LaEu2SnN (P4/mmm) was studied in r2SCAN+rVV10, where its mean La Bader volume equals 23.9 Å3, its mean Eu Bader volume equals 21.1 Å3, its mean Sn Bader volume equals 46.5 Å3 and its mean N Bader volume equals 15.6 Å3.

NaMgBO3 (C2/c) was studied in DFT-r2SCAN, where its electron effective mass in a direction tilted 20 degrees from the perpendicular to the ab plane equals 0.38 m₀, its electron effective mass me* along the b direction equals 0.55 m₀ and its electron effective mass at 20° from the a axis equals 0.56 m₀.

Sr5LaAg6 (Immm) was studied in DFT-r2SCAN, where its formation energy equals -0.24 eV atom⁻¹.

Within r2SCAN+rVV10, monoclinic BaHfBr₆ (C2/m) is found to have a shortest Hf–Br bond length of 2.58 Å and a shortest Ba–Br bond length of 3.23 Å.

Within DFT-r2SCAN, Ta3Mo2Mn (Cmmm) is found to have an unscreened Drude ħω_p of 6.21 eV, a minimum principal-axis bare plasma energy ħω_p,min of 6.00 eV, a lowest plasmon frequency of 15.33 eV, a solar absorptance at zero transmittance of 37 %, a daylight transmission at 10 nm thickness of 19 % and a bandwidth of hyperbolic dispersion of 0.00 eV.

Within DFT-r2SCAN, cubic CdPd₃O₄ (Pm3̄n) is found to have a reflectance (λ = 450 nm) of 35 %, a reflectance (λ = 550 nm) of 34 %, a reflectance (λ = 633 nm) of 43 % and a reflectance (λ = 650 nm) of 45 %.

Within DFT-r2SCAN, orthorhombic Zr₂CoN (Cmcm) is found to have an electronic density of states at the Fermi level N(EF) of 0.41 per eV per atom.

orthorhombic EuTa₆O₁₆ (Amm2) was studied in DFT-r2SCAN, where its shortest Ta–O bond length equals 1.88 Å and its shortest Eu–O bond length equals 2.54 Å.

Within r2SCAN+rVV10, C17H9Cl2NO3Zn (P-1) is found to have a hole mass 3° off the a-axis of 2.2 m₀, a mh* (5° from b) of 7.2 m₀ and a hole effective mass at 5° from the c* axis of 21 m₀.

cubic Ti₃Cu₃N (Fd3̄m) was studied in DFT-r2SCAN, where its shortest Ti–N bond length equals 2.09 Å and its shortest Cu–Cu bond length equals 2.42 Å.

triclinic C₁₈H₁₄F₄I₂N₂S₂ (P1̄) was studied in r2SCAN+rVV10, where its elastic stiffness constant C45 equals 2.0 GPa, its elastic stiffness constant C46 equals -0.5 GPa and its elastic stiffness constant C56 equals -0.4 GPa.

tetragonal LaIr₂SnP (P4/nmm) was studied in DFT-r2SCAN, where its plasma frequency equals 3.45 eV, its vF,rms equals 5.00 ×10⁵ m/s, its ρ0λ product equals 21.5 ×10⁻¹⁶ Ω m², its lowest plasma frequency ωp equals 2.38 eV, its largest principal value of ωp equals 3.88 eV and its product of resistivity and electron mean free path along the most favourable axis equals 17.4 ×10⁻¹⁶ Ω m².

orthorhombic RbZnPuSe₃ (Cmcm) was studied in DFT-HSE06, where its theoretical direct gap Eg^dir equals 2.25 eV.

Pt4Cu3Sn (I4/mmm) was studied in DFT-r2SCAN, where its elastic stiffness constant C11 equals 281 GPa, its elastic stiffness constant C12 equals 160 GPa, its elastic stiffness constant C13 equals 184 GPa, its elastic stiffness constant C33 equals 243 GPa, its elastic stiffness constant C44 equals 83.8 GPa and its elastic stiffness constant C66 equals 87.0 GPa.

BaMgRu2Ge2 (P4mm) was studied in DFT-r2SCAN, where its formation energy equals -0.41 eV atom⁻¹.

Within DFT-r2SCAN, Zr2FeCo3 (R-3m) is found to have a zirconium 4d occupation number per atom of 3.2, an occupied Zr 4d band centre relative to EF of -2.56 eV, an iron 3d occupation number per atom of 6.7, an occupied Fe 3d band centre relative to EF of -3.00 eV, a cobalt 3d occupation number per atom of 7.8 and an occupied Co 3d band centre relative to EF of -2.55 eV.